Computed values

At the r2SCAN+rVV10 level, fluorine at an interstitial site in orthorhombic GeSe shows a closest fluorine–germanium distance, charge state +1 of 1.77 Å and a closest fluorine–germanium distance, charge state -1 of 1.82 Å.